Simulation summary

| formula | symmetry | case | functional | remark | result |
|---|---|---|---|---|---|
| Heusler LiNi2Sn | - | crystal structure from r2SCAN | DFT-HSE06 | the lattice has imaginary phonons at 295 K in one or more functionals | ρλ at constant λ 7.35 ×10⁻¹⁶ Ω m² |
| Si2N2O | Cmc21 | F on O's site next to a vacancy of N, charge +1, spin 1/2, about C1 symmetry, nucleus: F with 1 Si at 1.66 Å, part of the defect, 3.23 Å from the atom with the most spin | DFT-HSE06 | this charge is never the stable one | ∫(ρ↑ − ρ↓) dV over the atom's Voronoi cell 0.018 electrons; site-projected net spin of s character (PAW sphere) 0.001 electrons; p-projected spin magnetization within the atom's PAW sphere 0.006 electrons |
| an isolated pair of neutral Zn atoms | - | lowest electronic state found, spin-unrestricted | scalar-relativistic r2SCAN | - | net number of unpaired electrons at 2.2 Å 0.00; net number of unpaired electrons at 2.4 Å 0.00; net number of unpaired electrons at 2.6 Å 0.00; net number of unpaired electrons at 2.8 Å 0.00 |
| alpha-quartz SiO2 | P3221 | interstitial Au, in the lowest form on its migration path | DFT-PBEsol | a rival form or path lies close; not checked against measurements | lowest eigenvalue of the elastic dipole tensor in charge state -1, with the Fermi level at the VBM (positive for lattice expansion) 6.3 eV; middle principal elastic dipole moment at charge -1, Fermi level at VBM (sign convention: positive expands the crystal) 9.4 eV; highest elastic dipole principal value for the defect with charge -1, Fermi level at the top of the valence band (expansion positive) 9.7 eV |
| m-zirconium(IV) oxide | - | V_O, charge +1, spin 1/2, on the O site with 3 Zr at a mean 2.09 Å, about C1 symmetry, nucleus: O with 4 Zr at 2.10 to 2.28 Å, 4.98 Å from the atom with the most spin | r2SCAN on HSE06 geometries | the sign means little, as η is near 1 | ¹⁷O C_Q -0.66 MHz |
| cubic diamond (carbon) | - | Zr_C | r2SCAN with HSE06 band edges | such peaks were too low in GaN | photoluminescence peak energy for radiative recombination of a conduction-band electron with the defect in charge state +1 4.31 eV |
| gas-phase dissociative electron attachment e⁻ + SbHMe2 → SbMe2 + H⁻ | - | - | CCSD(T)//ωB97X-D3(BJ) | not checked against measurements | 0 K thermochemical threshold energy 2.08 eV |
| hexagonal gallium mononitride | - | Pt_i, M_tot = 0 μ_B at q = +4, M_tot = 1 μ_B at q = +3 | DFT-HSE06 | one charge is never the lowest (negative U) | configuration coordinate displacement ΔQ for the +4/+3 transition 2.43 amu^½ Å; maximum ionic displacement between the +4 and +3 charge states 0.22 Å |
| O-decorated Σ19 (116)/[1-10] STGB in BCC Mo | - | interstitially segregated, 3.27 solute atoms per square nanometre | LAK + Landauer transport | the same calculation in r2SCAN missed its lab check on pure metals' clean boundaries; may not be converged | impurity-induced excess boundary resistance (resistance × area) 0.169 fΩ m²; area-normalized resistance 1.07 fΩ m²; mean electron reflectance 56.0 %; area-normalized Landauer conductance 0.5258 ×10¹⁵ S/m² |
| fluorine-terminated alpha-Al2O3(0001) with 15.3 bridging fluorine atoms per square nanometer | - | surface O atom (bonded to 4 Al; 2.1 Å below the surface's top heavy atom; one of 21 alike) | r2SCAN on r2SCAN+rVV10 geometries | - | ground-state QTAIM charge of O -1.67 e; Bader charge of O with the core hole (hole charge included) -0.95 e |
| Al8Mo3 | C2/m | 0.2 at.% excess Mo, cell with β = 101° | r2SCAN + transition-state theory with r2SCAN vibrations | this method missed its lab check on diffusion in compounds; a lower path may exist | activation energy for net-transport (non-tracer) diffusion of whole formula units along the c axis at 300 °C 2.88 eV; log10[D_f.u. (cm² s⁻¹)] for net mass transport, not tracer diffusion, at 100 °C, ∥ c -43.0; log10[D_f.u. (cm² s⁻¹)] for net mass transport, not tracer diffusion, at 300 °C, ∥ c -29.4; log10[D_f.u. (cm² s⁻¹)] for net mass transport, not tracer diffusion, at 400 °C, ∥ c -25.7; frequency factor D_0 for net mass transport of complete formula units along [001], not tracer diffusion 7e-05 cm²/s; activation volume of the effective mass-transport diffusion coefficient of complete formula units, non-tracer, ∥ c 0.80 atomic volumes |
| layered hexagonal phase of AlN with a gallium cation fraction of 83.3%, constrained to stay flat | - | zero pressure, one Ga40Al8N48 SQS | DFT-PBEsol | not checked against measurements | total energy difference with respect to the wurtzite phase 437.6 meV per formula unit |
| a-InGaZnO4 (cooling rate 270 K/ps) | - | O atom (neighbours Ga at 1.80 Å (which has 4 O), Ga at 1.86 Å (4 O), In at 2.38 Å (6 O)), pristine structure from quench run 1, 1 eV line broadening, absolute energy scale set by the measured peak of ZnO | r2SCAN with half a core hole | not checked against measurements; a learned potential made the glass | O K-edge XANES peak height (absolute cross section, peak 1 of 3) 1.48 Mb; peak absorption cross section at the oxygen K edge (2nd peak out of 3) 0.75 Mb; peak absorption cross section σ_peak at the oxygen K edge (3rd peak out of 3) 0.55 Mb |
| hafnon (hafnium(IV) silicate) | - | B_Si, charge 0, spin 1/2, about Cs symmetry, nucleus: Hf with 8 O at 2.12 to 2.31 Å, 4.42 Å from the atom with the most spin | r2SCAN on HSE06 geometries | - | ∫(ρ↑ − ρ↓) dV over the atom's Voronoi cell -0.001 electrons |
| V_O+2H complex in a-InGaZnO (In:Ga:Zn = 4:2:3) | - | site average | HISS | a learned potential made the glass; not checked against measurements; in r2SCAN it would probably ionise first at some sites; a larger cell would probably lower r2SCAN's barrier at some sites | lowest single-step E_a (2 M–H → M–H + O–H, q = 0) 1.14 eV |
| β-Si3N4 | P63/m | interstitial Si, charge -3, C3h symmetry, atom: the defect's Si, with 3 Si and 3 N as neighbours | PBEsol at r2SCAN's lattice | - | highest single-atom vibrational wavenumber with all other atoms frozen 429 1/cm |
| 4H-carborundum | P6_3mc, hexagonal | Cr_i, in the lowest-energy configuration along its migration path | DFT-PBEsol | not checked against measurements | relaxation volume in charge state 0 6.8 Å^3 |
| borophosphosilicate glass (Si28B6P4O75, B:P:Si = 3:2:14) | - | reaction P-O + HF → P-F + H-O of one molecule with one P-O bond, at the bond giving the lowest saddle point located | PBE0-D3(BJ) on r2SCAN+rVV10 geometries | barely checked against measurements; the glass is a bond-switching model; probably about 0.2 eV too low, to judge by coupled cluster on molecules; the molecule may have easier ways to react; a higher saddle may lie on the way; the H passes by way of another atom | activation energy relative to the molecule's lowest-energy state next to the bond 1.10 eV |
| single-layer BN stacked on polar single-layer Ga2Se3 with the α-In2Se3 structure | - | √7×√7 on √3×√3 cells, rotated by 11°, the polar layer strained to fit | r2SCAN+rVV10 | not checked against measurements | biaxial strain of the α-In2Se3-type Ga2Se3 layer 1.04 %; magnitude of the electrostatic potential step across a lone α-In2Se3-type Ga2Se3 layer on this lattice 1.253 V; in-plane biaxial strain of the BN layer 0.00 % |
| hydrogen interstitial close to the amorphous HfO2/amorphous In3GaZn2O8 interface | - | within amorphous HfO2, 6.2 Å off interface 2, attached to 1 O in charge state q = +1, to 3 Hf in charge state q = -1 | DFT-r2SCAN | one site in one model; one charge is only metastable; the same calculation in HSE06 missed its lab check | defect level (+1/-1) above E_V of a-In3GaZn2O8 2.97 eV |
| IrF5(a) → IrF4(a) + F(a) on IrAl(110)-Al/Ir | - | - | r2SCAN+rVV10//rev-vdW-DF2 | this method puts whole depositions too far uphill | Δ_rE for separately adsorbed species -1.19 eV |
| a 6-atom Ir cluster on bare TiN(111), ending in Ti | - | lowest form found, unreacted with the surface | DFT-PBEsol | the same calculation in r2SCAN+rVV10 missed its lab check; a larger cell may hold a lower, longer shape; the slab's magnetism may be an artefact | formation energy per metal atom (reference: bulk metal) -0.33 eV; energy released per atom on forming the adsorbed cluster from free gas-phase atoms (positive if exothermic) 8.71 eV; fragmentation energy into adsorbed clusters of 4 and 2 atoms 0.13 eV; fragmentation energy into adsorbed clusters of 3 and 3 atoms 0.03 eV |
| the gas-phase reaction Mo((CH3)3CN)2Cl2 → Mo((CH3)3CN)Cl2 + (CH3)3CN | - | - | PBE0-D3(BJ) | not checked against measurements; a species has a lower, rearranged form | heat of reaction, ΔH, at 298 K 417.0 kJ mol⁻¹; entropy change on reaction at a temperature of 298 K and a pressure of 1 bar 224 J/(mol K) |
| SiHCl adspecies on the Si-terminated (011) surface of IrSi (cell axes b < a < c) | - | - | optB88-vdW//rev-vdW-DF2 | the same calculation in rev-vdW-DF2 missed its lab check | formation energy relative to SiH4(g), HCl(g) and H2(g) -2.25 eV |